## Li6O2ClBr in #123, (001)-plane biaxial strain: -2%
r2SCAN results
(001) out-of-plane strain: 1.491 %

## WTi2 in #139, (001)-plane biaxial strain: -1.5%
PBEsol results
(001) out-of-plane strain: 1.816 %

## Pb2ZrNbO6 in #123, (001)-plane biaxial strain: -1%
r2SCAN results
(001) out-of-plane strain: 0.680 %

## In2CO in P4/mmm, +2% biaxial strain in the (001) plane
PBE results
(001) out-of-plane strain: -1.388 %